DFT results

Task: estimate the r²SCAN result for the recoil ejection of SiCl from the surface of Si(111), with one Cl on each top Si atom (kick 50° from the outward normal at a random open azimuth to the group SiCl as a whole, which has 3 Si-Si bonds to the surface and whose Si lies 2.06 Å below the highest atom, 1.15 nm² cell at 0 K) (remark: Bader's method divides the host's own bonds unreliably).
Answer: net Bader charge of the kicked silicon atom prior to recoil 0.76 e and mean partial charge from Bader analysis on the silicon attached to it before momentum transfer 0.01 e